First-principles data

HSE06 hybrid DFT gives BaSrIn4O8 (Pm) an average distance from Ba to its 7 nearest neighbors of 2.742 Å and an average distance from Sr to its 7 nearest neighbors of 2.711 Å.